HSE run on Si2CN4 (Aea2), Ni substituting for C (Ni_C) (remark: this charge state isn't settled) finished: distance from the Ni atom to its nearest neighbour, N (charge -1) = 1.67 Å, displacement of the Ni atom from the lattice site (charge -1) = 0.51 Å, distance from the Ni atom to its nearest neighbour, N (charge -2) = 1.67 Å, displacement of the Ni atom from the lattice site (charge -2) = 0.61 Å, distance from the Ni atom to its nearest neighbour, N (charge -3) = 1.75 Å, displacement of the Ni atom from the lattice site (charge -3) = 0.65 Å